Simulation summary

WSeTe (C2/m); r2SCAN+D3(BJ); energy of formation -0.3 eV/atom
SrCa3Cu4 (#156); r²SCAN; energy of formation -0.1 eV/atom
Ba3SrHf2Se8 (#6); r²SCAN; energy of formation -2.0 eV/atom
Ba2MgBi2 (#36); r2SCAN+SOC (remark: doubtful: it includes the strain energy of another functional's geometry); energy of formation -1.0 eV/atom